r²SCAN gives Y3GaO6 (space group Cmc21) a net magnetic moment of 0.0 μB per atom.
r²SCAN predicts that MnCo3Ge2 (space group P-3m1) has a net magnetic moment of 1.0 μB per atom.
r²SCAN predicts that Rh3Si4 (space group Pnma) has a net magnetic moment of 0.0 μB per atom.
r2SCAN+rVV10 gives CuZn₂AlSe₄ (space group No. 121) a net magnetic moment of 0.0 μB per atom.
r²SCAN gives BaMg₅Tl₂ (space group No. 71) a net magnetic moment of 0.0 μB per atom.
r²SCAN gives InTi4N3 (space group P63/mmc) a net magnetic moment of 0.0 μB per atom.
r²SCAN gives MnCoGa (space group No. 107) a net magnetic moment of 1.7 μB per atom.
r²SCAN gives HfFeAl (space group No. 38) (remark: the magnetic order is undecided) a net magnetic moment of 0.0 μB per atom.